DFT results

compound  space group  case  method  remark  result
hydroxylated (-111) face of monoclinic-phase HfO2 with singly coordinated OH at 2.3 nm⁻² and bridging OH at 2.3 nm⁻²  -  band of the symmetric Mo-F stretch of F bonded to Mo (one mode per cell) at the reacting site after the step O-H* + MoF6 → O-MoF5* + HF, 1.3 nm² supercell  DFT-PBEsol  not checked against measurements; other bonds also changed, which the equation doesn't show; the product may have lower forms; rough, from few k-points  IR intensity per cell summed over both in-plane directions 61 km/mol
the reaction HCOOH* → COOH* + H* on Mo(321) precovered with 2.7 CH2CHCH2 per nm²  -  1.11 nm² cell  optB88-vdW//rev-vdW-DF2  the same calculation in rev-vdW-DF2 missed its lab check on clean surfaces' barriers; the barrier may be too high, as the path starts above the reactants' lowest state; any barrier to entering the layer is left out  transition-state energy referenced to the vapor-phase reactant -1.03 eV
clean a-InGaZnO4 surface  -  etch step *GaCl + *O + HCl(g) → *GaCl-Cl + *O-H (HCl splitting its H-Cl bond; once the site has reacted with 1 HCl), r(Ga–O) 1.82, 1.85 and 1.87 Å, r(Ga–Cl) 2.14 Å in the initial state, 1.16 nm² cell  RPBE//r²SCAN+rVV10  not checked against measurements; one patch of a glass that a learned potential made; other bonds change too  ΔEr for the best of the sites examined (separated reactants to product) -0.27 eV
monoclinic ZrO2  P21/c  Zn on Zr's site, charge -1, spin 1/2, about C1 symmetry, nucleus: Zn with 3 O at 2.00 to 2.05 Å, part of the defect, 2.6 Å from the atom with the most spin  DD-PBE0 on HSE06 geometries  this charge is never the stable one  CQ(⁶⁷Zn) 22.6 MHz; spin density integrated over the atom's Voronoi cell 0.005 electrons
bare CoSi2(111), ending in a Si-Co-Si trilayer  -  ordered monolayer of the amine C10H6F17N (R-NH2 → RNH2*, R = 1H,1H,2H,2H-perfluorodecyl)  optB88-vdW on rev-vdW-DF2 geometries  this kind of calculation missed its lab check  surface density that minimises the energy per adsorbed molecule (2.34, 2.73 and 3.28 compared) 2.34 molecules/nm²
Al2SbAs  P-4m2  Fe-for-Al substitution (FeAl), alloy with an ordered atomic arrangement  r²SCAN+rVV10 with HSE06 band edges  spin-orbit coupling matters here, and is left out; less sure for a partly filled d or f shell; this method missed its lab check  (0/-) charge transition level above the VBM 0.87 eV; (0/-) charge transition level below the CBM 0.46 eV
NiSi2  Fm-3m  Bi on Ni's site  RPBE on r²SCAN geometries  not checked against measurements  dissolution energy of Bi with elemental bulk Bi and Ni as reference states 6.46 eV
aqueous cleavage of the Si-Ge bond of Si(OH)-Ge at a corner of a ten-atom cage cut from silicon and capped with H, as on a (111) face, with Si elsewhere (a cluster model of SiGe) by HF  -  microsolvated by 3 extra waters, 1 mol/L etchant, associative route  r²SCAN-D4/SMD//B3LYP-D4  this method missed its lab check; no saddle was found, so a constrained structure stands in for it  Gibbs free energy of TS2 (Si–Ge bond cleavage) relative to the separated reactants at 25 °C 62.6 kJ/mol
rhombohedral YOF  -  K-for-Y substitution (KY)  r²SCAN with HSE06 band edges  such peaks were too low in GaN  PL peak position for radiative electron capture by the -1 charge state 3.85 eV
W2C  P-31m  Ir diffusing interstitially  DFT-r2SCAN  not checked against measurements  migration barrier within the (001) plane 1.31 eV; barrier to long-range 3D migration 2.32 eV; formation energy of the highest transition state for Ir migration, referenced to bulk Ir 6.15 eV
ferroelectric orthorhombic (Pca2_1) Hf0.5Zr0.5O2(111) sandwiched between short-circuited Pt(111) electrodes  -  6 cation planes thick, ordered alloy, fcc Pt strained to fit the film, abrupt single-domain model, polarization counted from cubic fluorite, with 1/2 O added for each outermost cation at its top interface, polarized toward the top interface, planes counted from the interface that the polarization points away from  r²SCAN+rVV10  not checked against measurements; an electrode reconstructed; the film became distorted at an interface  out-of-plane polar cation–anion displacement in cation layer 1 0.18 Å; out-of-plane polar cation–anion displacement in cation layer 2 0.22 Å; out-of-plane polar cation–anion displacement in cation layer 3 0.22 Å; out-of-plane polar cation–anion displacement in cation layer 4 0.22 Å; out-of-plane polar cation–anion displacement in cation layer 5 0.23 Å; out-of-plane polar cation–anion displacement in cation layer 6 0.28 Å
CH3CHCH2 on Al/Rh-terminated RhAl(110) with 5.9 preadsorbed Al(CH3) per nm²  -  1.01 nm² surface supercell  RPBE//rev-vdW-DF2  the same calculation in rev-vdW-DF2 missed its lab check on clean surfaces  adsorption energy (negative values indicate binding) 0.09 eV